Sc6ZnP2Se3 [C2/m] / DFT-r2SCAN / nearest-neighbour Sc–P distance: 2.61 Å / nearest-neighbour Sc–Zn distance: 2.68 Å / nearest-neighbour Sc–Se distance: 2.71 Å